DFT results

LAK on r2SCAN geometries run on reduced-density amorphous InGaZnO4 (ρ = 4.75 g cm⁻³), Zn atom (bonded to 4 O at 1.92 to 2.12 Å), quenched structure 4, no defects (remark: such values missed their lab check; a learned potential made the glass) finished: ⁶⁷Zn NQCC (C_Q) = 33.1 MHz